Simulation summary

| compound | case | functional | remark | result |
|---|---|---|---|---|
| bare TiN(100) | inhibitor layer of (dimethylamino)trimethylsilane (bound by SiMe3(NMe2) → SiC5H14N* + ½ H2), 1.78 nm² cell | optB88-vdW//r2SCAN+rVV10 | r2SCAN+rVV10 missed its lab check on layers' densities and losses; its electronic state is in doubt; this layer may not form | reaction energy per molecule for raising the grafting density from 0 to 0.6 nm⁻² -0.88 eV; reaction energy per molecule for raising the grafting density from 0.6 to 1.1 nm⁻² -1.06 eV; reaction energy per molecule for raising the grafting density from 1.1 to 1.7 nm⁻² -0.95 eV; reaction energy per molecule for raising the grafting density from 1.7 to 2.2 nm⁻² -0.84 eV; reaction energy per molecule for raising the grafting density from 2.2 to 2.8 nm⁻² 1.34 eV |
| InGaZnO4 (R3m) with Si on 6.25% of the Zn sites (7.7×10²⁰ cm⁻³) | crystal with Ga and Zn in separate layers, periodic array of neutral dopants, at the undoped r2SCAN lattice, site symmetry m, no spin-orbit coupling | LAK on r2SCAN geometries | the same calculation in HSE06 missed its lab check | theoretical ΔEg on doping (host-like band edges) -0.003 eV |